Calculated properties

amorphous InGaZnO4 of low density (5.24 g/cm³), O atom (bonded to 2 In and 1 Ga; 2.68 Å from the defect) at an O vacancy (charge 0; the missing O was bonded to 2 In and 1 Ga; nearest metals In at 2.4 Å, In at 2.5 Å, Ga at 3.1 Å, Ga at 3.4 Å and In at 3.5 Å)
functional: LAK on r2SCAN geometries
remark: such values missed their lab check; a learned potential made the glass
nuclear quadrupole coupling constant C_Q of ¹⁷O: 3.62 MHz